First-principles data

The reaction [C5H14NSi]* + AlMe3 → Me* + [C5H14NSi]AlMe2* (AlMe3 = trimethylaluminium) at a full inhibitor layer of (dimethylamino)trimethylsilane (bound by SiMe3(NMe2) → SiC5H14N* + ½ H2; 1.9 per nm²) on clean Ru(0001) surface (1.57 nm² cell) was studied in rev-vdW-DF2//r²SCAN+rVV10 (remark: not checked against measurements; other bonds change too), where its reaction energy (from the separated reactants to the adsorbed products) equals -0.70 eV.
Within optB88-vdW//r²SCAN+rVV10, the reaction MoO2Cl2 → MoO2Cl* + Cl* at a full inhibitor layer of 2,2,6,6-tetramethyl-3,5-heptanedione (enol) (bound by Hthd → C11H19O2* + ½ H2; 1.3 per nm²), less one molecule per cell, on bare Mo(110) (1.54 nm² cell) (remark: not checked against measurements) is found to have a reaction energy (from the separated reactants to the adsorbed products) of -5.07 eV.